Simulation summary

Q: What does rev-vdW-DF2//r²SCAN+rVV10 give for the etch step (*Ge)(*Si)(*SiH)SiH + H(g) → (*Si)(*SiH)SiH2 + *Ge• (H• breaking the Si-Ge back bond, from the Si side; Ge in place of one of the site's Si neighbours) on Si(100)-(2×1), with one H on each dimer atom (1.18 nm² cell) (remark: not checked against measurements)?
A: The reaction energy (from the separated reactants to the product) is -1.24 eV.

Q: What does RPBE//rev-vdW-DF2 give for cyclo[CH(O)CHCH2CH2CHCH]* + * → cyclo[CH(O)CHCH2CHCHCH]* + H* over Ir(111) (remark: not checked against measurements)?
A: The reaction energy (each species adsorbed separately) is -0.56 eV.